a 180° domain wall on the (100) plane of Pca2_1 HfO<sub>2</sub> (no reversal of the tetragonal pattern, no shift of the polar layers, a strained -1.5% and b strained 0% in the plane normal to the polar axis) was studied in r2SCAN+rVV10, where its Hf mean bond length (domain interior) equals 2.136 angstrom, its average length of the bonds formed by Hf at the domain boundary equals 2.130 angstrom and its mean bond length l<sub>av</sub> of Hf at the top of the barrier to domain-wall motion equals 2.140 angstrom.

a 180° domain wall on the (010) plane of Pca2_1 Hf<sub>0.625</sub>Zr<sub>0.375</sub>O<sub>2</sub> (tetragonal component conserved, polar layers matched across the boundary, one sample of random alloy disorder on 216 sites) was studied in r2SCAN+rVV10, where its Hf mean bond length (domain interior) equals 2.145 angstrom, its Zr mean bond length (domain interior) equals 2.158 angstrom, its average length of the bonds formed by Hf at the domain boundary equals 2.161 angstrom and its average length of the bonds formed by Zr at the domain boundary equals 2.177 angstrom.

the 180° domain wall on (010) in polar orthorhombic (Pca21) Hf0.5Zr0.5O2 (with the tetragonal pattern kept and the polar layers in register, cations ordered in planes that alternate along c) was studied in r2SCAN+rVV10, where its Hf mean bond length (domain interior) equals 2.144 angstrom, its Zr mean bond length (domain interior) equals 2.159 angstrom, its average length of the bonds formed by Hf at the domain boundary equals 2.156 angstrom, its average length of the bonds formed by Zr at the domain boundary equals 2.183 angstrom, its mean bond length l<sub>av</sub> of Hf at the top of the barrier to domain-wall motion equals 2.150 angstrom and its mean bond length l<sub>av</sub> of Zr at the top of the barrier to domain-wall motion equals 2.162 angstrom.